DFT results

TASK predicts that the oxygen vacancy with an added hydrogen atom near the interface of amorphous SiO2 deposited on β-Ga2O3(-201) (at a depth of 1.0 Å inside the β-Ga2O3, measured from interface 1) (remark: one site in one model; shallow levels aren't counted; the passivant doesn't stay bonded at the defect; a nearby site is lower; a lower state of another sort isn't counted; includes a wider rearrangement of the stack; its depth differs with its charge) has an equilibrium charge state for EF at EV of β-Ga2O3 of 3 e and a favoured charge state q at EF = E_CBM of β-Ga2O3 of -1 e.